crystal, symmetry, case, functional, remark, total gallium spin population [electrons], total oxygen spin population [electrons], total tin spin population [electrons]
beta-Ga2O3, C2/m, "Sn on Ga's site next to a vacancy of Ga, charge -1, spin 1/2, on the Ga site with 4 O at a mean 1.84 Å and the Ga site with 4 O at a mean 1.84 Å, about Cs symmetry", r2SCAN on HSE06 geometries, this charge is never the stable one, -0.02, 1.02, 0.00